Formula, Space group, Method, Remark, Result
NiTe2O5, No. 62, r2SCANh, -, largest atomic moment 1.70 μB; magnetisation 0.00 T; lead of parallel spins over the best other order -4 meV per magnetic atom
Sc4CoAl, F-43m, "Meep, on r2SCAN", -, wire-grid extinction ratio at 365 nm 24.1 dB; wire-grid transmittance at 365 nm 66 %
MnPtF6, No. 148, r²SCAN, -, "highest vibration at Γ, without the longitudinal shift 548 cm⁻¹; share of the strongest infrared line in the strength of all 49 %; strength of the strongest infrared line 1063 km/mol per formula unit; strength per volume of all the infrared lines 20.34 km/mol per Å³; frequency of the strongest infrared line 546 cm⁻¹"
V2Si, Pnma, r²SCAN, -, energy of formation -0.54 eV/atom
Ti3Al2O, No. 213, r²SCAN, -, density 4.35 g/cm³; energy above competing phases -48 meV/atom; cohesive energy 5.30 eV/atom; states at Fermi level 0.37 per eV per atom
Ge8Se7S, P-1, r2SCAN+rVV10, -, lattice thermal conductivity in its best direction at 300 K by the Boltzmann equation in r2SCAN 6.68 W/(m K)
Tc2N, P63/mmc, r²SCAN, -, root-mean-square Fermi velocity 5.09 10⁵ m/s; plasma frequency along a 5.36 eV; plasma frequency along b 5.36 eV; plasma frequency along c 5.39 eV
double perovskite Sr2YOsO6, -, r²SCAN, without LO-TO splitting, top optical phonon 784 cm-1